Calculated properties

DFT (r2SCAN) gives a free-standing (100) nanofilm (thickness 0.73 nm) of PtAl (P2₁3) (thickness 6 atomic layers, each face terminated by Al and Pt and cut 0.92 Å above the subsurface Al/Pt layer, ordered N adatoms on the top face only, areal density 4.2 nm⁻²) (remark: the adsorbed layer is unstable against desorbing as molecules) a perpendicular offset Δz of N above the highest-lying atom of the film of 0.73 angstrom, a minimum distance between adsorbed N and its nearest Al neighbor of 1.80 angstrom and a minimum distance between adsorbed N and its nearest Pt neighbor of 2.05 angstrom.

DFT (r2SCAN) predicts that a free-standing (111) nanofilm (thickness 1.18 nm) of Mo (Im3̄m) (thickness: 13 atomic layers, adsorbate: N (ordered, top side only), coverage: 5.8 atoms/nm²) has a perpendicular offset Δz of N above the highest-lying atom of the film of 0.24 angstrom and a minimum distance between adsorbed N and its nearest Mo neighbor of 1.96 angstrom.

DFT (r2SCAN) predicts that a free-standing (100) nanofilm (thickness 1.75 nm) of CoSi (P2₁3) (thickness 32 atomic layers, each face terminated by Co and Si and cut 0.87 Å above the subsurface Co/Si layer, ordered N adatoms on the top face only, areal density 5.2 nm⁻²) (remark: magnetic here, unlike the bulk, perhaps spuriously) has a perpendicular offset Δz of N above the highest-lying atom of the film of 0.52 angstrom, a minimum distance between adsorbed N and its nearest Si neighbor of 1.71 angstrom and a minimum distance between adsorbed N and its nearest Co neighbor of 2.07 angstrom.